{"compound": "a free-standing (210) film of 4 cation layers cut from brookite (Pbca) TiO2", "system": "indexed on a 9.2 × 5.4 × 5.1 Å cell, with 4 HF taken up on each face per 73 Å² cell", "method": "LDA on r2SCAN+rVV10 geometries", "remark": "not checked against measurements; sensitive to the arrangement of H", "magnitude of the difference between its faces' vacuum levels [eV]": 0.00}
{"compound": "m-HfO2 (011) slab in vacuum (P21/c, 8 cation layers)", "system": "3 O adsorbed as peroxide per 37 Å² cell on each surface", "method": "PBEsol on r2SCAN+rVV10 geometries", "remark": "not checked against measurements", "magnitude of the difference between its faces' vacuum levels [eV]": 0.00}
{"compound": "a free-standing (100) film of 6 cation layers cut from polar orthorhombic (Pca21) ZrO2", "system": "polar axis c, with 1 × (3 O replaced by 2 N) on each face per 26 Å² cell", "method": "HSE06 on r2SCAN+rVV10 geometries", "remark": "not checked against measurements", "magnitude of the difference between its faces' vacuum levels [eV]": 0.00}
{"compound": "a free-standing (010) film of 6 cation layers cut from monoclinic (P21/c) Hf0.5Zr0.5O2", "system": "Hf and Zr in alternate planes, with 2 × (O replaced by 2 F) on each face per 27 Å² cell", "method": "r2SCAN+rVV10", "remark": "not checked against measurements", "magnitude of the difference between its faces' vacuum levels [eV]": 0.83, "change in ionisation energy from the bare film (from the bulk band edge, mean of both faces) [eV]": 0.47}